We ran LDA on r2SCAN+rVV10 geometries on the short-circuited TiN(111)/Pca2_1-Hf0.5Zr0.5O2(001)/TiN(111) heterostructure with each electrode terminated by its N plane (8 cation planes thick, ordered alloy, rock-salt TiN strained to fit the film, abrupt single-domain model, polarization counted from cubic fluorite, with 1/2 O added and 1/2 H added for each outermost cation at its top interface, polarized away from the top interface) (remark: not checked against measurements; an electrode reconstructed; an electrode reconstructed in the reference capacitor) and found that its electron barrier shift ΔΦ_e at the upper interface (nonstoichiometric minus stoichiometric) is 0.52 eV. We ran r2SCAN+rVV10 on the Ru/o-HfO2/Ru stack in short circuit ((111)-oriented Pca2_1 film, (0001)-oriented metal) (6 cation planes thick, hcp Ru strained to fit the film, abrupt single-domain model, polarization counted from cubic fluorite, with 1/2 O added and 1/2 H added for each outermost cation at its top interface, polarized toward the top interface) (remark: not checked against measurements) and found that its electron barrier shift ΔΦ_e at the upper interface (nonstoichiometric minus stoichiometric) is 0.07 eV. When the short-circuited TiN(111)/Pca2_1-ZrO2(001)/TiN(111) heterostructure with each electrode terminated by its Ti plane (8 cation planes thick, rock-salt TiN strained to fit the film, abrupt single-domain model, polarization counted from cubic fluorite, with 1/2 O added for each outermost cation at its top interface, polarized away from the top interface) is calculated with TASK on r2SCAN+rVV10 geometries (remark: not checked against measurements; a band edge is near the Fermi level in r2SCAN+rVV10, so carriers may spill into the film; electrons in the film probably pin an interface's barrier; a band edge is near the Fermi level in r2SCAN+rVV10, so carriers may spill into the film in the reference capacitor; electrons in the film probably pin an interface's barrier in the reference capacitor), the electron barrier shift ΔΦ_e at the upper interface (nonstoichiometric minus stoichiometric) is -0.31 eV. When the short-circuited TaN(111)/Pca2_1-Hf0.5Zr0.5O2(001)/TaN(111) heterostructure with each electrode terminated by its Ta plane (8 cation planes thick, ordered alloy, rock-salt TaN strained to fit the film, abrupt single-domain model, polarization counted from cubic fluorite, with 1/2 O removed and 1/2 F added for each outermost cation at its top interface, polarized away from the top interface) is calculated with r2SCAN+rVV10 (remark: not checked against measurements; an electrode reconstructed in the reference capacitor), the electron barrier shift ΔΦ_e at the upper interface (nonstoichiometric minus stoichiometric) is 0.19 eV.